We ran GGA-PBEsol on tetragonal Ni₂AsBr [P4̄m2] (+1.2% [100] uniaxial strain) and found that its E_strain is 0.593 meV atom⁻¹ and its applied uniaxial stress (σ > 0 for tension) is 0.898 GPa.

When bcc cobalt metal is calculated with CHGNet 0.3.0 (machine-learned potential) (remark: doubtful: the cell is unstable against strain in DFT), the c11 is 40.10 GPa, the c12 is 137.6 GPa and the c44 is 87.93 GPa.